Calculations on the hydrogen-nitrogen pair (H_i–N_O) in corundum (Al2O3) (C1 geometry, q = 0) with PBEsol at r²SCAN's lattice yield a d(H···O) from the defect H to the closest acceptor it faces of 1.845 Å and a length of the defect's N-H bond of 1.038 Å.

Calculations on the hydrogen-silicon pair (H_i–Si_Zr) in monoclinic ZrO2 (charge +1, C1 symmetry, atom: the defect's H, with 1 O as neighbours) with r2SCAN yield a H···O distance to the nearest acceptor that the O–H bond points toward of 1.72 Å, an oxygen–oxygen distance from the donor to the closest acceptor that its O–H bond points towards of 2.7 Å and a ∠O–H···O (nearest acceptor faced by O–H) of 176 °.

With r2SCAN, we obtain for C on O's site next to interstitial H in beta-Ga2O3 [C2/m] (charge +1, at a 3-fold site of O, C1 symmetry, atom: the defect's H, with 1 O as neighbours) a H···O distance to the nearest acceptor that the O–H bond points toward of 1.45 Å, an oxygen–oxygen distance from the donor to the closest acceptor that its O–H bond points towards of 2.49 Å and a ∠O–H···O (nearest acceptor faced by O–H) of 178 °.